Simulation summary

* amorphous 3:1:2 indium-gallium-zinc oxide, H atom (neighbours In at 2.40 Å (which has 5 O); nearest O at 2.40 and 2.58 Å) with the most spin in its sphere at interstitial H (charge 0; as H on metal; nearest metals In at 2.4 Å, Zn at 2.7 Å, Zn at 2.8 Å, Zn at 3.0 Å and In at 3.1 Å): LAK on r²SCAN geometries (remark: a learned potential made the glass; the structure isn't a minimum in HSE06; this form is never the stable one in HSE06) atomic s spin population ρ<sub>s</sub> in the PAW sphere 0.342 electrons
* the reaction AlH2Br* → AlHBr* + H* on Al-terminated Al3Ti(110): rev-vdW-DF2 (remark: this method puts whole depositions too far uphill) energy of reaction with all species adsorbed separately 0.04 eV